First-principles data

r2SCAN+rVV10 with HSE06 band edges predicts that a GaS/GeH heterobilayer (remark: this method failed a lab check: barrier for holes) has a hole barrier from the lower sheet into the upper of 1.70 eV.
r2SCAN+rVV10 with HSE06 band edges predicts that a SnSe₂/In2Se3-oct heterobilayer (remark: this method failed a lab check: barrier for holes) has a hole barrier from the lower sheet into the upper of -0.373 eV.
r2SCAN+rVV10 with HSE06 band edges predicts that a PtSeS/MoSe₂ heterobilayer (remark: this method failed a lab check: barrier for holes) has a hole barrier from the lower sheet into the upper of 0.983 eV.
r2SCAN+rVV10 with HSE06 band edges predicts that a BN/WSTe heterobilayer (remark: this method failed a lab check: barrier for holes) has a hole barrier from the lower sheet into the upper of 2.15 eV.